Computed values

crystal, case, method, remark, result
amorphous In-Ga-Zn oxide (In:Ga:Zn = 2:1:3), "Ga atom (bonded to 4 O; 3.75 Å from the defect) at an O vacancy holding one H (charge +1; as H on metal; the missing O was bonded to 2 In and 1 Ga; nearest metals In at 2.1 Å, In at 2.3 Å, Ga at 2.7 Å, Zn at 3.0 Å and Ga at 3.2 Å)", HSE06 on r2SCAN geometries, such values missed their lab check; a learned potential made the glass; includes a lasting rearrangement of the glass, C_Q(⁷¹Ga) 14.2 MHz
rocksalt CaO with 4 Ca replaced by Mg in a supercell of 16 formula units, "one quasi-random cell, stress-free, space group Cm, pseudocubic axes a ≤ b ≤ c, single domain at 0 K and fixed strain", r2SCAN+rVV10 with PBEsol's Born charges and ε∞, this method missed its lab check, ⟨ε_s⟩ 17.5; ε_s along a 16.7; static permittivity ε_b 16.7; static ε_r along c 19.1
"hydroxylated wurtzite ZnO(0001), with 5.6 bridging OH per nm²", "ordered monolayer of the aminosilane C14H16F17NSi (O-H* + R-SiMe2(NMe2) → O-SiMe2R* + HNMe2, R = 1H,1H,2H,2H-perfluorodecyl), 2.77 molecules per nm², 1 per cell", rev-vdW-DF2, this kind of calculation missed its lab check; the polar slab has an unscreened field; such tilts were far too large, θ_tilt of the chains (vs surface normal) 41 degrees
m-hafnium oxide, "Lu_Hf–Y_Hf complex, charge -1, spin 1/2, about C1 symmetry", r2SCAN on HSE06 geometries, this charge is never the stable one, total spin population on the Hf atoms -0.03 electrons; total spin population on the Lu atoms 0.01 electrons; total spin population on the O atoms 1.02 electrons; total spin population on the Y atoms -0.01 electrons